* β-Ga2O3, calcium dopant on a gallium site adjacent to a missing gallium atom (Ca_Ga–v_Ga), at Ga sites with 4 O neighbors (average 1.84 Å) and 4 O neighbors (average 1.84 Å), spin moment 3 μB in the +3 charge state and 4 μB in the +2 charge state: HSE06 (remark: it has rearranged away from the named sites; the same atoms are lower as another defect; the spin is unsure; one charge is never the lowest (negative U); from an extrapolated curve; such values missed their lab check) Franck–Condon relaxation energy in charge state +3 after a vertical transition from charge state +2 3.14 eV, Franck–Condon relaxation energy in charge state +2 after a vertical transition from charge state +3 4.27 eV
* m-ZrO2, indium dopant on a zirconium site (In_Zr), charge +1, spin 1, about C1 symmetry, nucleus: O with 2 Zr at 2.17 to 2.32 Å and 1 In at 2.21 Å, with the most spin: r2SCAN on HSE06 geometries (remark: a lower, rearranged state exists; in a test radical the isotropic part was over 25% off the all-electron value) ¹⁷O isotropic hyperfine coupling constant -43.7 MHz, ¹⁷O dipolar hyperfine coupling T (A∥ = a_iso + 2T) -53.9 MHz
* a-In-Zn-O (cation ratio In:Zn = 1:3), Zn atom (bonded to 4 O; 3.05 Å from the defect) at interstitial H (charge -1; as H on metal; nearest metals Zn at 1.6 Å, In at 1.9 Å, Zn at 2.7 Å, Zn at 3.0 Å and Zn at 3.1 Å): r2SCAN (remark: such values missed their lab check; a learned potential made the glass; usually not the lowest form at this charge) nuclear quadrupole coupling constant C_Q of ⁶⁷Zn 24.6 MHz, η_Q 0.60
* low-cristobalite SiO2(101) covered with OCH3 at an areal density of 4.9 nm⁻², N atom (in NH2; bonded to 2 H, and to C of the surface; accepting an H bond from O, donating an H bond to O) of reacted NH3 (split into CH5N (with CH3 from the slab, with no bond to the surface) and H (on O)), adsorption density 0.61 nm⁻²: r2SCAN ΔSCF on r2SCAN+rVV10 geometries (remark: not checked against measurements; other products may be lower) N 1s XPS peak shift in binding energy, referenced to N with 3 bonded H neighbours in NH3 vapour -1.11 eV, initial-state part of BE(N 1s) − BE(1s of N bonded to 3 H in NH3 gas) 0.54 eV, screening term in ΔE_B(N 1s) relative to N bound to 3 H in NH3(g) -1.65 eV